{"compound": "bare TiN(100)", "system": "reaction [C3H7O]* + MoO2Cl2 → Cl* + [C3H7O]MoO2Cl at a full inhibitor layer of isopropanol (bound by iPrOH → C3H7O* + ½ H2; 5.0 per nm²), 1.78 nm² cell", "method": "optB88-vdW//r²SCAN+rVV10", "remark": "not checked against measurements; in the adsorbed product the ligand only bridges to the surface", "reaction energy to the adsorbed products, relative to the separated reactants [eV]": 0.20}
{"compound": "amorphous HfO2 slab terminated by 6.7 F per nm²", "system": "reaction F* + MoOCl4 → Cl* + MoOFCl3, 1.19 nm² of surface per supercell", "method": "HSE06-D3(BJ)//r²SCAN+rVV10", "remark": "not checked against measurements; one patch of a glass that a learned potential made; the slab has a lower form", "reaction energy to the adsorbed products, relative to the separated reactants [eV]": -1.54, "overall energy change of reaction from isolated reactants to isolated products [eV]": 0.14, "product desorption energy [eV]": 1.68}